We ran MACE-MPA-0 (machine-learned potential) on La3InGe in Fmmm and found that its polycrystalline shear modulus in the Voigt-Reuss-Hill approximation is 25.23 GPa, its polycrystalline Young's modulus (Hill) is 64.36 GPa, its Poisson's ratio (Voigt–Reuss–Hill average) is 0.275, its longitudinal wave speed c_L in a polycrystal is 3.476 km s⁻¹, its transverse sound velocity v_t of the polycrystalline aggregate is 1.936 km s⁻¹ and its Debye characteristic temperature from elastic data is 207.0 K.

We ran MACE-MPA-0 (machine-learned potential) on Ca3Ag7Zn2 in R-3m and found that its polycrystalline shear modulus in the Voigt-Reuss-Hill approximation is 18.65 GPa, its polycrystalline Young's modulus (Hill) is 49.72 GPa, its Poisson's ratio (Voigt–Reuss–Hill average) is 0.333, its longitudinal wave speed c_L in a polycrystal is 3.401 km s⁻¹, its transverse sound velocity v_t of the polycrystalline aggregate is 1.702 km s⁻¹ and its Debye characteristic temperature from elastic data is 204.1 K.

We ran MACE-MPA-0 (machine-learned potential) on CdInPSe in R3m and found that its polycrystalline shear modulus in the Voigt-Reuss-Hill approximation is 18.50 GPa, its polycrystalline Young's modulus (Hill) is 49.65 GPa, its elastic modulus C11 is 82.80 GPa, its elastic modulus C12 is 36.38 GPa, its elastic modulus C13 is 34.90 GPa and its elastic modulus C33 is 92.87 GPa.

When CoPtF6 in P-31c is calculated with PBEsol+U, the polycrystalline shear modulus in the Voigt-Reuss-Hill approximation is 27.89 GPa, the polycrystalline Young's modulus (Hill) is 71.75 GPa, the elastic modulus C11 is 78.72 GPa and the elastic modulus C12 is 34.74 GPa.

When In2ZnN in Cmcm is calculated with PET-MAD-S 1.6 (machine-learned potential), the polycrystalline shear modulus in the Voigt-Reuss-Hill approximation is 19.44 GPa, the polycrystalline Young's modulus (Hill) is 53.97 GPa, the maximum phonon frequency at Γ (simulation cell) is 398.4 1/cm, the Poisson's ratio (Voigt–Reuss–Hill average) is 0.388, the longitudinal wave speed c_L in a polycrystal is 3.740 km s⁻¹ and the transverse sound velocity v_t of the polycrystalline aggregate is 1.597 km s⁻¹.

We ran HSE06 on Ca3Bi3As2PSeS2 in P1 and found that its polycrystalline shear modulus in the Voigt-Reuss-Hill approximation is 33.78 GPa, its polycrystalline Young's modulus (Hill) is 83.56 GPa, its alloy formation enthalpy from the Cm parent compounds Ca3Bi3As2PS3 and Ca3Bi3As2PSe3 is 2.199 meV/atom, its Poisson's ratio (Voigt–Reuss–Hill average) is 0.237, its longitudinal wave speed c_L in a polycrystal is 4.137 km s⁻¹ and its transverse sound velocity v_t of the polycrystalline aggregate is 2.429 km s⁻¹.

When CsRb2Mg12As9 in Cmmm is calculated with SevenNet-0 (machine-learned potential), the polycrystalline shear modulus in the Voigt-Reuss-Hill approximation is 11.04 GPa, the polycrystalline Young's modulus (Hill) is 28.61 GPa, the maximum phonon frequency at Γ (simulation cell) is 311.3 1/cm, the alloy formation enthalpy from the P4/mmm parent compounds CsMg4As3 and RbMg4As3 is 0.335 meV/atom, the Poisson's ratio (Voigt–Reuss–Hill average) is 0.295 and the longitudinal wave speed c_L in a polycrystal is 3.414 km s⁻¹.

When Cs2AgCuO4 in Amm2 is calculated with PBEsol, the polycrystalline shear modulus in the Voigt-Reuss-Hill approximation is 11.49 GPa, the polycrystalline Young's modulus (Hill) is 30.70 GPa, the Poisson's ratio (Voigt–Reuss–Hill average) is 0.336, the longitudinal wave speed c_L in a polycrystal is 3.180 km s⁻¹ and the transverse sound velocity v_t of the polycrystalline aggregate is 1.581 km s⁻¹.

We ran SevenNet-0 (machine-learned potential) on Fe3Ir3Co8 in Cmmm and found that its polycrystalline shear modulus in the Voigt-Reuss-Hill approximation is 44.72 GPa, its polycrystalline Young's modulus (Hill) is 125.1 GPa, its maximum phonon frequency at Γ (simulation cell) is 242.0 1/cm, its alloy formation enthalpy from the I4/mmm parent compounds Ir3Co4 and Fe3Co4 is -98.00 meV/atom, its Poisson's ratio (Voigt–Reuss–Hill average) is 0.399 and its longitudinal wave speed c_L in a polycrystal is 4.613 km s⁻¹.

When Ca4AgCuN2 in Amm2 is calculated with PBEsol, the polycrystalline shear modulus in the Voigt-Reuss-Hill approximation is 32.02 GPa, the polycrystalline Young's modulus (Hill) is 80.69 GPa, the Poisson's ratio (Voigt–Reuss–Hill average) is 0.260, the longitudinal wave speed c_L in a polycrystal is 5.024 km s⁻¹, the transverse sound velocity v_t of the polycrystalline aggregate is 2.861 km s⁻¹ and the Debye characteristic temperature from elastic data is 354.2 K.

When BaCaAs2 in P-6m2 is calculated with PET-OMat-S+D3(BJ) (machine-learned potential), the polycrystalline shear modulus in the Voigt-Reuss-Hill approximation is 18.93 GPa, the polycrystalline Young's modulus (Hill) is 48.98 GPa, the elastic modulus C11 is 59.40 GPa, the elastic modulus C12 is 36.32 GPa, the elastic modulus C13 is 22.44 GPa and the elastic modulus C33 is 75.55 GPa.

When BaCa3O4 in Pm-3m is calculated with HSE06, the polycrystalline shear modulus in the Voigt-Reuss-Hill approximation is 59.89 GPa, the polycrystalline Young's modulus (Hill) is 149.4 GPa, the Poisson's ratio (Voigt–Reuss–Hill average) is 0.247, the longitudinal wave speed c_L in a polycrystal is 6.547 km s⁻¹, the transverse sound velocity v_t of the polycrystalline aggregate is 3.794 km s⁻¹ and the Debye characteristic temperature from elastic data is 497.1 K.